{"formula": "Ag₂HgSiSeTe₃", "sg": "Cm", "xc": "TASK", "remark": "doubtful", "electron band mass [m_0]": 0.20}
{"formula": "LuBiAl₂O₆", "sg": "P4/mmm", "xc": "rev-vdW-DF2", "ΔEf [eV/atom]": -2.81}